| Compound | Space group | System | Theory | Remark | Result |
|---|---|---|---|---|---|
| orthorhombic Nb2V3Tl | Amm2 | - | optB88-vdW | - | density of states within about 0.4 eV of the Fermi energy 0.960 states/eV per atom |
| trigonal LuRhSn | P31m | Pt substitutional on Rh (Pt_Rh) (next to 6 Lu and 3 Sn), 1 in 9 | PBEsol | - | density of states within about 0.4 eV of the Fermi energy 0.511 states/eV per atom |
| filled skutterudite LaPt4Ge12 | - | neutral interstitial C atom (C_i), 34-atom cell | PBEsol | - | density of states within about 0.4 eV of the Fermi energy 0.376 states/eV per atom |
| Ti2NbSb | P4/mmm | - | HSE06 | - | density of states within about 0.4 eV of the Fermi energy 0.571 states/eV per atom; polycrystalline shear modulus in the Voigt-Reuss-Hill approximation 81.37 GPa; E_VRH 206.0 GPa; stiffness matrix element C11 234.4 GPa; stiffness matrix element C12 110.5 GPa; stiffness matrix element C13 81.49 GPa |
| cubic MnFeSi2 | Fm-3m | Sb substitutional on Si (Sb_Si), 1 in 16 | PBEsol | - | density of states within about 0.4 eV of the Fermi energy 0.746 states/eV per atom |
| La2YSb2 | P4/mbm | Si substituting for Sb, 1 in 16 | r2SCAN | - | density of states within about 0.4 eV of the Fermi energy 0.801 states/eV per atom |
| LaRh2Cu4 | I4/mmm | neutral La vacancy, 28-atom cell | PBEsol | - | density of states within about 0.4 eV of the Fermi energy 0.780 states/eV per atom |
| Ta3Ir | Pm-3n | Hf substituting for Ta, 1 in 24 | mBEEF | - | density of states within about 0.4 eV of the Fermi energy 0.514 states/eV per atom |
| tetragonal CaCuO2 | P4/mmm | Co substitutional on Cu (Co_Cu), 1 in 8 | r2SCAN | doubtful | density of states within about 0.4 eV of the Fermi energy 0.093 states/eV per atom; spin polarisation near the Fermi level 1.96 %; net magnetic moment of the simulation cell (spin only) 1.897 μB |
| tetragonal Rh2PtIn | I4/mmm | - | r²SCAN+rVV10+SOC | - | density of states within about 0.4 eV of the Fermi energy 1.005 states/eV per atom |
| rhombohedral Ba4Ag2Ga | R-3m | - | HISS | - | density of states within about 0.4 eV of the Fermi energy 0.644 states/eV per atom |
| rhombohedral ordered Sn0.125Ge0.75Si0.125 | R3 | neutral Ge on the Sn site (Ge_Sn), 32-atom cell | r2SCAN | - | density of states within about 0.4 eV of the Fermi energy 0.126 states/eV per atom |
| trigonal ordered Ba0.75Sr0.25Mg2 | P3m1 | La substitutional on Ba (La_Ba) (next to 3 Ba, 12 Mg and 1 Sr), 1 in 9 | HSEsol | - | density of states within about 0.4 eV of the Fermi energy 0.683 states/eV per atom |
| cubic Cu3AsS4 | P-43m | - | vdW-DF2 | - | density of states within about 0.4 eV of the Fermi energy 0.376 states/eV per atom |
| orthorhombic ordered Zr0.5Ti0.5Ge2 | F222 | - | r2SCAN | - | density of states within about 0.4 eV of the Fermi energy 0.345 states/eV per atom |
| cubic Pd15SiAl16 | Fm-3m | - | PBEsol | - | density of states within about 0.4 eV of the Fermi energy 0.298 states/eV per atom |
| tetragonal MgLa2Ir3Ga4 | P-4m2 | - | PBEsol | - | density of states within about 0.4 eV of the Fermi energy 0.667 states/eV per atom |
| Hf3Ge2 | P4/mbm | Li substituting for Hf (4-fold site), 1 in 18 | PBEsol | - | density of states within about 0.4 eV of the Fermi energy 0.579 states/eV per atom |
| tetragonal MnZnGa2 | P4/mmm | Fe substitutional on Mn (Fe_Mn), 1 in 8 | PBEsol | - | density of states within about 0.4 eV of the Fermi energy 0.381 states/eV per atom; spin polarisation near the Fermi level 9.90 %; net magnetic moment of the simulation cell (spin only) 0.424 μB; highest spin moment of any atom 2.986 μB |
| tetragonal Sr3HfNb2O9 | P4/mmm | - | rMS-RPBEl | - | density of states within about 0.4 eV of the Fermi energy 0.171 states/eV per atom |
| Heusler HfNi2Al | Fm-3m | neutral Al-on-Ni antisite, 32-atom cell | WC | - | density of states within about 0.4 eV of the Fermi energy 0.633 states/eV per atom |
| Ag2CuSiS4 | I-4 | In substituting for Si, 1 in 4 | PBEsol | - | density of states within about 0.4 eV of the Fermi energy 0.563 states/eV per atom |
| hexagonal Hf2Mn3Ge | P6_3/mmc | - | SOGGA | - | density of states within about 0.4 eV of the Fermi energy 1.070 states/eV per atom; spin polarisation near the Fermi level 30.13 %; highest spin moment of any atom 0.451 μB |
| hexagonal Sc4SbS3 | P6_3/mmc | As substitutional on Sb (As_Sb), 1 in 6 | r2SCAN | - | density of states within about 0.4 eV of the Fermi energy 0.454 states/eV per atom |